{"formula": "clean platinum (111) surface", "case": "Mo(C6H6)2 adsorbed, A = 1.07 nm² per cell", "xc": "transition-state theory on r2SCAN+rVV10", "remark": "crowded by its periodic images; its electronic state is in doubt; the adsorbed molecule has a nearly broken bond", "Arrhenius activation energy for molecular desorption (250 °C) [eV]": 3.72, "log10 of the attempt frequency for molecular desorption in s⁻¹ at 250 °C": 19.4, "log10 of the first-order rate constant for molecular desorption in s⁻¹ at 150 °C": -24.9, "log10 of the first-order rate constant for molecular desorption in s⁻¹ at 250 °C": -16.4, "log10 of the first-order rate constant for molecular desorption in s⁻¹ at 350 °C": -10.7, "log10 of the first-order rate constant for molecular desorption in s⁻¹ at 450 °C": -6.6}
{"formula": "dissociative electron attachment to gas-phase RhCl₂(NH₂) producing RhCl₂⁻ and NH₂", "xc": "B2GP-PLYP-D3(BJ)//ωB97X-D3(BJ)", "remark": "not checked against measurements; a ground state's spin is unsure", "0 K thermochemical limit for the reaction [eV]": -0.99}
{"formula": "GaAs (F-43m) with Si on 3.7% of the As sites (8.1×10²⁰ cm⁻³)", "case": "periodic array of neutral dopants, at the undoped r2SCAN lattice, no spin-orbit coupling", "xc": "LAK on r2SCAN geometries", "remark": "not checked against measurements", "depth of the Fermi level below the VBM [eV]": 0.245, "E_CBM − EF [eV]": 1.604}
{"formula": "gas-phase reaction Y(thd)3 → Y(thd)2 + thd", "case": "thd: 2,2,6,6-tetramethyl-3,5-heptanedionato", "xc": "ωB97M(2)//PBE0-D3(BJ)", "remark": "not checked against measurements; the functionals disagree widely; the program warned about an electronic state", "bond dissociation enthalpy, ΔH_298 [kJ/mol]": 560.9}
{"formula": "dissociation of adsorbed CCCC into 2 adsorbed C2 on the Al-terminated Al₃Ta(110) surface", "xc": "harmonic transition-state theory on r2SCAN+rVV10//rev-vdW-DF2", "remark": "the same calculation in rev-vdW-DF2 missed its lab check on barriers", "log10 of the forward rate coefficient in s⁻¹ at 200 °C": 6.6, "log10 of the forward rate coefficient in s⁻¹ at 300 °C": 7.8, "log10 of the forward rate coefficient in s⁻¹ at 400 °C": 8.7}
{"formula": "monoclinic IGZO (InGaZnO₄)", "sg": "P2/m", "case": "osmium substitutional on gallium (Os_Ga), cation-ordered phase, lowest-total-energy configuration at each defect charge", "xc": "DD-r2SCAN", "remark": "not checked against measurements", "(3+/2+) triple donor level above the valence band [eV]": 1.47, "pressure coefficient of the energy separation from the VBM up to the (+3/+2) level [meV/GPa]": -33, "pressure coefficient of the (+3/+2) transition level relative to the conduction band, as depth below the CBM [meV/GPa]": 56}
{"formula": "gas-phase dissociative electron attachment e⁻ + SnMe3(Me-amd) → SnMe3⁻ + Me-amd", "case": "Me-amd: N,N'-dimethylacetamidinato", "xc": "PBE0-D3(BJ)//ωB97X-D3(BJ)", "remark": "not checked against measurements", "0 K thermochemical limit for the reaction [eV]": 1.52}
{"formula": "vacant Si site near the interface between a SiO₂ overlayer and Si₀.₇₅Ge₀.₂₅(001) constrained to the in-plane lattice of Si", "case": "Si₀.₇₅Ge₀.₂₅ side of interface 2, d = 4.8 Å, NN = 1 Ge + 3 Si", "xc": "HSE06", "remark": "one site in one model", "total spin moment in charge state +1 [μ_B]": 1, "min. Si-Ge distance across vacancy (charge state +1) [Å]": 2.74, "largest local magnetic moment by Hirshfeld analysis, on Si, charge state +1 [μ_B]": 0.43}
{"formula": "a shorted capacitor of polar (Pca21) Hf0.5Zr0.5O2 (111) between Ru(0001) electrodes", "case": "6 cation planes thick, ordered alloy, hcp Ru strained to fit the film, abrupt single-domain model, polarization counted from cubic fluorite, with 1/2 O removed and 1/2 N added for each outermost cation at its top interface, polarized away from the top interface", "xc": "HSE06 band edges on the r2SCAN+rVV10 line-up", "remark": "this method missed its lab check", "electron Schottky barrier height with polarization pointing away from the interface [eV]": 2.09, "electron barrier height for polarization directed toward the interface [eV]": 2.47, "hole barrier height for polarization directed away from the interface [eV]": 3.66, "Schottky barrier for holes ΦBp (P toward the contact) [eV]": 3.28}
{"formula": "COS adsorbed on α-cristobalite SiO2(101) with 2.4 OSiMe3 and 2.4 OH per nm²", "case": "coverage 0.61 per nm², reacted: C2H3SO (with CH3 from the surface, on Si)", "xc": "rev-vdW-DF2//r2SCAN+rVV10", "remark": "not checked against measurements; one of several forms of this termination; other products may be lower", "reactive adsorption energy from the gas (negative if exothermic) [eV]": -0.77}
{"formula": "HfZrO4", "sg": "Pc", "case": "La on Zr's site, polar orthorhombic phase, Hf and Zr in alternate (001) planes, charge -1, atom: Hf with 7 O at 2.01 to 2.32 Å, 3.7 Å from the defect", "xc": "PBEsol ΔSCF on r2SCAN geometries", "remark": "such values missed their lab check, which had only other elements; the frozen core may make Hf's shifts 10 to 20% too large", "Hf 4f core-level shift relative to the perfect crystal [eV]": -0.28}
{"formula": "bare (101) surface of anatase TiO₂", "case": "surface Ti atom (bonded to 4 O, and to F of the adsorbate; 0.8 Å below the adsorbate-free surface's top heavy atom) beside reacted MoF6 (split into F5Mo (on O and Ti) and F (on Ti)), θ = 0.86 nm⁻²", "xc": "r2SCAN ΔSCF on r2SCAN+rVV10 geometries", "remark": "its lab check passed, but had no case like this; other products may be lower; less sure for a transition metal in a compound", "initial-state contribution to the substrate-referenced titanium 2p3/2 binding-energy shift [eV]": -0.23}
{"formula": "bixbyite In2O3", "sg": "Ia-3", "case": "N on O's site next to N on O's site, charge +3, spin 1/2, about C1 symmetry", "xc": "PBEsol on HSE06 geometries", "total spin population on the In atoms [electrons]": 0.10, "total spin population on the N atoms [electrons]": 0.77, "total spin population on the O atoms [electrons]": 0.13}
{"formula": "bare Cu(111) versus hydroxylated monoclinic ZrO₂(1̄11), with 4.5 bridging OH per nm²", "case": "initial uptake of HfCl4 after the inhibitor ethanol (100 Pa; a full layer wherever it stays), precursor gas at 10 Pa", "xc": "transition-state theory on r2SCAN+rVV10 (no better than guessing on published processes)", "remark": "this method missed its lab check on sticking probabilities; first steps on ideal surfaces, not a film's selectivity; the limits are for a further step that takes 1 s or no time; this approach missed its lab check on selectivity; uptake on ZrO2 is rough", "lower limit of log10 r_uptake(Cu(111)) − log10 r_uptake(ZrO₂) at 150 °C": -3.0, "upper limit of log10 of the uptake rate on Cu(111) over that on ZrO₂ at 150 °C": 0.0}
{"formula": "wz-GaN:Zn,Zr with 8.33% Zn and 8.33% Zr as percentages of all cation sites", "case": "0 GPa, Ga₄₀Zn₄Zr₄N₄₈ quasirandom supercell, single configuration", "xc": "r2SCAN", "remark": "not checked against measurements", "longitudinal bulk acoustic wave velocity along the c axis, open circuit [km s⁻¹]": 7.54}
{"formula": "short-circuited Ru(0001)/ZrO₂(111)/Ru(0001) capacitor with a polar Pca2_1 film", "case": "hcp ruthenium constrained to the film's in-plane cell, film 4 cationic layers thick, one domain, sharp interfaces, polarization defined against the cubic fluorite parent", "xc": "r2SCAN+rVV10", "remark": "not checked against measurements", "average out-of-plane polar off-centering of cations relative to anions in the bulk [Å]": 0.17}
{"formula": "In-Ga-Zn oxide (amorphous, 1:1:4 metal atomic ratio)", "case": "O atom (of a hydroxyl; neighbours Zn at 2.04 Å (which has 5 O), Zn at 2.05 Å (4 O), In at 2.14 Å (5 O); H at 0.991 Å; 0.99 Å from the defect) at interstitial H (charge +1; as a hydroxyl; nearest metals In at 2.5 Å, Zn at 2.5 Å, Zn at 2.5 Å, Zn at 2.7 Å and In at 2.8 Å)", "xc": "LAK ΔSCF on r2SCAN geometries", "remark": "a learned potential made the glass; includes a lasting rearrangement of the glass; without the cell's charged background, about 0.2 eV higher per unit of positive charge", "EB(O 1s) − ⟨EB(O 1s, defect-free film)⟩ [eV]": 1.40}
{"formula": "Mo (single atom) / free-standing pristine 1L 1H-WSe₂", "case": "at its energetically most favourable site", "xc": "r2SCAN+rVV10", "remark": "a lower state that displaces an atom of the sheet isn't counted", "perpendicular distance from the mid-plane of the sheet [Å]": 0.00, "Bader charge on the Mo atom [e]": 0.85, "Hirshfeld moment on Mo [μ_B]": 0.00, "spin moment of the whole cell (N↑ − N↓) [μ_B]": 0, "nearest-neighbor Mo–Se distance [Å]": 2.50, "nearest-neighbor Mo–W distance [Å]": 2.53}
{"formula": "dissociation step *CH₂OH → *CH₂ + *OH on the (111) facet of Cu", "xc": "rev-vdW-DF2", "remark": "not checked against measurements", "reaction energy with each species adsorbed separately [eV]": -0.14}
{"formula": "AlH(CH₃)I* dissociation to Al(CH₃)I* + H* on the (110) face of the γ phase of TiAl, Al-terminated", "xc": "rev-vdW-DF2", "remark": "the saddle has no imaginary mode on a rigid slab; the saddle is mainly another motion than the bond's breaking", "TS Al···H distance (bond cleavage) [Å]": 1.91, "Bader charge on the adsorbate in the transition state (net) [e]": -1.09, "ZPVE correction to the forward barrier height [eV]": -0.03}
{"formula": "gaseous BBr2I", "case": "name: dibromoiodoborane", "xc": "B2GP-PLYP-D3(BJ)//ωB97X-D3(BJ)", "first vertical ionization energy [eV]": 9.75, "AIE [eV]": 9.62}
{"formula": "amorphous phase of Na₂Si₂O₅", "case": "reaction Si-O + H2O → Si-OH + H-O of one molecule with one Si-O bond, one site chosen for a low-lying TS, bond length 1.57 Å, attacked Si neighbors: 4 O, leaving O neighbors: 1 Si + 3 Na, angles to the bond: 92°, 100°, 147°", "xc": "r2SCAN+rVV10", "remark": "a learned potential made the glass; other bonds change too", "zero-point shift in the energy of the molecular precursor state at the bond (free gas and empty glass as reference) [eV]": 0.12}
{"formula": "gaseous TiCl3(SMe)", "case": "name: trichloro(methanethiolato)titanium", "xc": "ωB97M-V//ωB97X-D3(BJ)", "Ti 3d contribution to the orbital occupied by the extra electron at the optimized anion geometry [%]": 78, "Cl 3p contribution to the orbital occupied by the extra electron at the optimized anion geometry [%]": 13, "share of the attached electron's orbital in the relaxed anion not accounted for by the isolated atoms' occupied shells [%]": 8, "r_rms of the extra electron's orbital in the relaxed anion [Å]": 1.3}
{"formula": "non-crystalline Al₂O₃ with 7.2 surface OH groups per square nanometer", "case": "reaction [CH3O3S]* + MoO2Cl2 → Cl* + [CH3O3S]MoO2Cl at a full inhibitor layer of methanesulfonic acid (bound by MeSO3H + OH* → CH3SO3* + H2O; 3.6 per nm²), less one molecule per cell,, A = 1.11 nm² per cell", "xc": "r2SCAN+rVV10", "remark": "not checked against measurements; one patch of a glass that a learned potential made; the slab has a lower form", "ΔETS (vs. separated reactants) [eV]": 0.55, "ETS − EIS, with the adsorbed state as initial state (IS) [eV]": 1.84, "ΔE_rxn (separated reactants → adsorbed products) [eV]": -0.88, "overall energy change of reaction from isolated reactants to isolated products [eV]": 0.69}
{"formula": "clean iridium (111) surface", "case": "aniline adsorbed, A = 1.02 nm² per cell", "xc": "r2SCAN+rVV10", "change in the cell's dipole moment on adsorption (positive if its positive end points outward) [e Å]": 1.00, "adsorption-induced change in work function, ΔW [eV]": -1.78, "ZPVE contribution to the adsorption energy [eV]": 0.02, "harmonic adsorption entropy at 250 °C and 1 bar [J/(mol K)]": -237}
{"formula": "RbAgF3", "sg": "I4/mcm", "case": "r2SCAN structure", "xc": "r2SCAN", "G/A (ballistic) across (001) [×10¹⁵ S/m²]": 0.269, "G/A (ballistic) across (100) [×10¹⁵ S/m²]": 0.192, "G/A (ballistic) across (110) [×10¹⁵ S/m²]": 0.177, "G/A (ballistic) across (101) [×10¹⁵ S/m²]": 0.230, "G/A (ballistic) across (111) [×10¹⁵ S/m²]": 0.216}
{"formula": "Al(N(CH₃)₂)3F* on IrAl(110) with mixed Al/Ir termination", "xc": "optB88-vdW//rev-vdW-DF2", "remark": "the same calculation in rev-vdW-DF2 missed its lab check", "formation energy relative to Al(s), CH₄(g), NH₃(g), HF(g) and H₂(g) [eV]": 0.31}
{"formula": "O-precovered Ru(0001) (0.25 ML, hcp sites, 2×2)", "case": "surface Ru atom (bonded to 9 Ru, and to C of the adsorbate; 1.2 Å below the adsorbate-free surface's top heavy atom) beside the adsorbed product of the step Pt(MeCp)Me3 → C9H15Pt* + H* (Pt(MeCp)Me3 dissociates at a C-H bond of the ring's methyl), θ = 0.99 nm⁻²", "xc": "RPBE ΔSCF on r2SCAN+rVV10 geometries", "remark": "its lab check passed, but had no case like this; the product may have lower forms", "EB(Ru 3d5/2) (EF = 0, calibrated to one experimental line) [eV]": 279.58, "Ru 3d5/2 binding energy shift relative to the substrate peak [eV]": -0.41}
{"formula": "reaction Al(acac)* → Al* + acac* on Al-terminated θ-CuAl2(001) precovered with 10.9 O per nm²", "case": "1.46 nm² cell, acac: acetylacetonate", "xc": "r2SCAN+rVV10//rev-vdW-DF2", "remark": "this method puts whole depositions too far uphill; the surface itself rearranges; the layer rearranges into a lower form than its reference; the layer has a lower arrangement that the search missed; may include a further rebuilding of the surface", "reaction energy with each species adsorbed separately [eV]": -0.50}
{"formula": "second transition state in the aqueous cleavage of the Si-O bond of Si(OH)2F-OSi(OH)3 (a cluster model of SiO2) by H2O2 (keeping its O-O bond)", "case": "3 further explicit waters, etchant at 1 mol/L, associative path; at this point: H transfer", "xc": "B3LYP-D4/C-PCM", "Si–O(leaving group) distance [Å]": 1.808, "imaginary frequency magnitude [1/cm]": 517}
{"formula": "bare Mo(110)", "case": "C atom (in C4H9S; bonded to 2 H, C and S) of reacted BuSH (split into C4H9S (on Mo) and H (on Mo)), coverage 0.89 per nm²", "xc": "r2SCAN ΔSCF on r2SCAN+rVV10 geometries", "remark": "not checked against measurements; other products may be lower", "core-level C 1s binding-energy shift (relative to C bonded to 2 H, C and S in gaseous BuSH, after adding the adsorbate-free surface's work function) [eV]": -1.83, "initial-state part of the C 1s shift (relative to C bonded to 2 H, C and S in gaseous BuSH, after adding the adsorbate-free surface's work function) [eV]": 1.05, "final-state (screening) part of the C 1s shift (relative to C bonded to 2 H, C and S in gaseous BuSH, after adding the adsorbate-free surface's work function) [eV]": -2.88}
{"formula": "a (100) superlattice of rutile TiO2 and SiO2", "case": "2 and 2 cation planes in turn, stress-free, space group Pmn21, the ideal rutile cell's axes", "xc": "PBEsol", "remark": "not checked against measurements", "unit-cell edge length a [Å]": 4.445, "b lattice parameter [Å]": 4.375, "unit cell parameter c [Å]": 2.805, "Vf.u. [Å3]": 27.28}